Calculated properties

cubic FeRu2Nb in Fm-3m, neutral antisite Nb on the Ru sublattice (Nb_Ru), 32-atom cell by r²SCAN => D(E) averaged from about 0.4 eV below to about 0.4 eV above E_F 0.524 states/eV per atom, near-E_F spin polarization -13.12 %, net spin magnetic moment per cell 35.34 Bohr magnetons, maximum site-projected spin moment 3.387 Bohr magnetons
trigonal Pd6Sb2P in P31m, neutral Pd-site vacancy (V_Pd) (11-fold site), 27-atom cell by OFR2 => D(E) averaged from about 0.4 eV below to about 0.4 eV above E_F 0.509 states/eV per atom
rhombohedral Co3FeSi4 in R3, neutral antisite Si on the Fe sublattice (Si_Fe), 32-atom cell by r²SCAN+rVV10 => D(E) averaged from about 0.4 eV below to about 0.4 eV above E_F 0.350 states/eV per atom, net spin magnetic moment per cell 0.000 Bohr magnetons, maximum site-projected spin moment 0.000 Bohr magnetons
monoclinic Al7Ni4Co3 in Pm, neutral antisite Co on the Ni sublattice (Co_Ni) (site 1 of 4), 28-atom cell by HSE12s (remark: doubtful: the cells may be in different spin or electronic states, so their differences needn't come from the stated change) => D(E) averaged from about 0.4 eV below to about 0.4 eV above E_F 0.207 states/eV per atom
NiAgCu2Al6 in P3m1, Au substituting for Ni, 1 in 4 by BEEF-vdW => D(E) averaged from about 0.4 eV below to about 0.4 eV above E_F 0.282 states/eV per atom
Co2NiAu6Ga6 in R3 by vdW-DF-cx => D(E) averaged from about 0.4 eV below to about 0.4 eV above E_F 0.612 states/eV per atom
tetragonal FeYC in P42/mmc, Sr at the Y position (Sr_Y), 1 in 8 by TM => D(E) averaged from about 0.4 eV below to about 0.4 eV above E_F 0.801 states/eV per atom, near-E_F spin polarization -36.09 %, maximum site-projected spin moment 1.411 Bohr magnetons
tetragonal Al6NiRu5 in P4/mmm by AM05 => D(E) averaged from about 0.4 eV below to about 0.4 eV above E_F 0.650 states/eV per atom
hexagonal BiIn2Ni6Sb in P-6m2, neutral C in an interstitial position (C_i), 30-atom cell by HSE => D(E) averaged from about 0.4 eV below to about 0.4 eV above E_F 0.381 states/eV per atom
Fe2CoGe in P4/mmm, neutral Co vacancy, 32-atom cell by r²SCAN => D(E) averaged from about 0.4 eV below to about 0.4 eV above E_F 0.626 states/eV per atom, near-E_F spin polarization -38.75 %, net spin magnetic moment per cell 55.99 Bohr magnetons, maximum site-projected spin moment 2.894 Bohr magnetons
2H-NbSe2 in P63/mmc, I substituting for Se, 1 in 16 by MS0 (remark: doubtful: the cells may differ in a second way, such as a distortion that only some of them made, so their differences needn't come from the stated change) => D(E) averaged from about 0.4 eV below to about 0.4 eV above E_F 0.563 states/eV per atom
Sr2Mg5In3 in P-4m2, neutral In-on-Mg antisite (site 4 of 4), 30-atom cell by DFT-LDA => D(E) averaged from about 0.4 eV below to about 0.4 eV above E_F 0.451 states/eV per atom